Computed values

Formula	Case	Theory	Remark	Result
the reaction TaCl5* + AlCl3* → AlCl4* + TaCl4* on Al-terminated Al3Ta(110)	-	harmonic transition-state theory on RPBE//rev-vdW-DF2	close to its periodic image, so may depend on the cell's size; the barrier may be too low, as DFT didn't follow the whole path	log10 of the forward rate coefficient in s⁻¹ per surface site at 200 °C, for unit coverages of the reactants 1.9; log10 of the forward rate coefficient in s⁻¹ per surface site at 300 °C, for unit coverages of the reactants 3.7; log10 of the forward rate coefficient in s⁻¹ per surface site at 400 °C, for unit coverages of the reactants 4.9
o-ZrO2 (Pca2₁, polar)	(011) film, equibiaxial strain -1% (tensile positive)	DFT (r2SCAN)	not checked against measurements	mean static dielectric constant at fixed strain 25.0; static relative permittivity ε_r along the film normal at constant strain 27.1; one third of the trace of the optical dielectric tensor 5.05; ε_a at fixed strain (static, long axis) 21.2; ε_b at fixed strain (static) 27.2; static relative permittivity ε_r along the polar c-axis at constant strain 26.7